Computed values

Cs2Ag2CrS4 [Fddd] was studied in r²SCAN+rVV10, where its formation enthalpy equals -0.84 eV atom⁻¹.
Within r²SCAN, tetragonal CuGaGeS₄ [I4̄] is found to have a formation enthalpy of -0.58 eV atom⁻¹.
HB3O5 [P21] was studied in r²SCAN, where its formation enthalpy equals -2.21 eV atom⁻¹.
Within r²SCAN+U+rVV10, monoclinic AgFeOBr₂ [C2/c] is found to have a formation enthalpy of -0.79 eV atom⁻¹.
cubic elpasolite Rb₂NaLuF₆ was studied in GGA-PBE, where its formation enthalpy equals -3.30 eV atom⁻¹.
Within r²SCAN, cubic erbium gold antimonide Er₃Au₃Sb₄ [I4̄3d] is found to have a formation enthalpy of -0.89 eV atom⁻¹.
monoclinic scandium vanadium oxide Sc₂V₂O₇ [C2/m] was studied in r²SCAN+U, where its formation enthalpy equals -3.13 eV atom⁻¹.
Within r²SCAN, cubic ReCoAl₂ intermetallic [Fm3̄m] is found to have a formation enthalpy of -0.18 eV atom⁻¹.
Within HSEsol, hexagonal potassium copper selenide KCuSe [P6₃/mmc] is found to have a formation enthalpy of -0.84 eV atom⁻¹.
monoclinic sodium manganese fluoride NaMnF₄ [P2₁/c] was studied in r²SCAN+rVV10, where its formation enthalpy equals -2.98 eV atom⁻¹.
alpha-aluminum trihydride was studied in r²SCAN, where its formation enthalpy equals -0.07 eV atom⁻¹. Experimentally, it has a formation enthalpy of -12 kJ/mol (hexagonal, 298.15 K).
Within r²SCAN, tetragonal lithium lanthanum titanium oxide LiLaTiO₄ [I4̄] is found to have a formation enthalpy of -3.22 eV atom⁻¹.
cubic Sc₅Pt₈Al₃ intermetallic [Pm3̄m] was studied in GGA-PBE, where its formation enthalpy equals -1.12 eV atom⁻¹.
Within r²SCAN, CsMn2P2 [I4/mmm] is found to have a formation enthalpy of -0.68 eV atom⁻¹.
tetragonal strontium niobium oxide Sr₂NbO₄ [I4/mmm] was studied in r²SCAN, where its formation enthalpy equals -3.04 eV atom⁻¹.
Within r²SCAN, TaAl2 [P6/mmm] is found to have a formation enthalpy of -0.17 eV atom⁻¹.
Rh2TiAl [P63/mmc] was studied in r²SCAN, where its formation enthalpy equals -0.76 eV atom⁻¹.
CaICl [C2/m] was studied in r²SCAN+rVV10, where its formation enthalpy equals -2.31 eV atom⁻¹.
Within r²SCAN+rVV10, KH3PO4Cl [P63mc] is found to have a formation enthalpy of -1.73 eV atom⁻¹.
triclinic (PH₂Cl)(PCl₃)(POCl₃)·H₂O [P1] was studied in r²SCAN+rVV10, where its formation enthalpy equals -0.87 eV atom⁻¹.
cubic lithium copper zirconium selenide LiCu₃ZrSe₄ [P4̄3m] was studied in r²SCAN, where its formation enthalpy equals -0.83 eV atom⁻¹.
Within HSE, rhombohedral potassium magnesium antimonide K₄MgSb₂ [R3̄m] is found to have a formation enthalpy of -0.48 eV atom⁻¹.
hexagonal aluminium diboride (AlB₂) [P6/mmm] was studied in GGA-PBE, where its formation enthalpy equals -0.04 eV atom⁻¹. In experiments on it, the formation enthalpy is -67 kJ/mol (hexagonal).
Ag5Fe3In2S10 [Pm] was studied in r²SCAN, where its formation enthalpy equals -0.47 eV atom⁻¹.
tetragonal strontium chromium molybdenum oxide Sr₂CrMoO₆ [I4/mmm] was studied in r²SCAN, where its formation enthalpy equals -2.77 eV atom⁻¹.
Within GGA-PBE, tetragonal potassium sodium oxide KNaO [P4/nmm] is found to have a formation enthalpy of -1.09 eV atom⁻¹.
Within r²SCAN+rVV10, NaMgAs [P4/nmm] is found to have a formation enthalpy of -0.78 eV atom⁻¹.
hexagonal KLiGeF₆ [P6₃mc] was studied in HSEsol, where its formation enthalpy equals -2.87 eV atom⁻¹.
Rb3Lu(PO4)2 [P-3m1] was studied in r²SCAN, where its formation enthalpy equals -2.78 eV atom⁻¹.
Within GGA-PBE, MgCu4Sn-type YMgNi₄ is found to have a formation enthalpy of -0.40 eV atom⁻¹.
triclinic K₃P₇S₁₉ [P1] was studied in r²SCAN, where its formation enthalpy equals -0.48 eV atom⁻¹.
YPtGe [P63/mmc] was studied in r²SCAN, where its formation enthalpy equals -1.18 eV atom⁻¹.